Computed values

According to vdW-DF3-opt2, Ba1 P2 Pd2 Y1 (space group P-3m1) has a formation enthalpy of -1.2 eV per atom.
According to PBEsol, Cd1 Hg1 Se2 (space group P3m1) (2:2 superlattice) (remark: doubtful: two programs disagree under PBEsol) has a κL along the c axis at 300 K of 1.138 W/m·K.